DFT results

rSCAN gives SrMg5N2Sb2 (space group I4/mmm) (remark: doubtful: it includes the strain energy of another functional's geometry) a formation energy of -0.8 eV per atom.
PBEsol gives gallium orthovanadate (space group I4̄, no. 82) a formation energy of -2.2 eV per atom.
PBEsol predicts that Ga₂Al₂N₃Sb (space group Cmm2, no. 35) has a formation energy of -0.3 eV per atom.
HSE06 predicts that YZrP₂ (space group R3̄m, no. 166) has a formation energy of -1.7 eV per atom.
optB88-vdW predicts that germanium disulphide (space group Pa3̄, no. 205) (remark: doubtful: it includes the strain energy of another functional's geometry) has a formation energy of -0.1 eV per atom. Measurements on GeS2 (phase not stated) find a formation enthalpy of -125.4 kJ/mol, or -0.4332 eV/atom (298 K).
PBEsol predicts that Lu₄C₃ (space group I4̄3d, no. 220) has a formation energy of -0.4 eV per atom.
r2SCAN gives MgBe₂F₆ (space group P3̄1m, no. 162) a formation energy of -3.5 eV per atom.
PBEsol gives Ga₇NP₃As₃ (space group R3m, no. 160) a formation energy of -0.3 eV per atom.
r2SCAN predicts that CaBiO₂Cl (space group Cmcm, no. 63) has a formation energy of -2.2 eV per atom.
SOGGA predicts that RuPdSi (space group F4̄3m, no. 216) has a formation energy of -0.4 eV per atom.
PET-MAD-S 1.6 (machine-learned potential) gives α-tungsten hemicarbide (space group P3̄m1, no. 164) a formation energy of 0.0 eV per atom. Experimentally, it has a formation enthalpy of -26.4 kJ/mol (298 K).
PBEsol+D3(BJ) predicts that Ba2CdB2O6 (space group C2/m) has a formation energy of -2.6 eV per atom.